Simulation summary

| Crystal | Space group | Theory | Theoretical least direct gap [eV] |
|---|---|---|---|
| Cs<sub>3</sub>H<sub>3</sub>S<sub>2</sub> | C2/m, no. 12 | hybrid DFT (HSE06) | 4.20 |